Calculated properties

Formula	Symmetry	Functional	Remark	E_f [eV atom⁻¹]
InSrBF₆	P1	rVV10	-	-3.03
titanium nickel silicide TiNi₂Si₂	I4/mmm	SCAN+rVV10	doubtful: it includes the strain energy of another functional's geometry	-0.68
indium tin bromide InSnBr₃	R-3	HSE	doubtful: it includes the strain energy of another functional's geometry	-0.80
titanium vanadium silicide TiV₂Si₆	C222	DFT-LDA	doubtful: it includes the strain energy of another functional's geometry	-0.59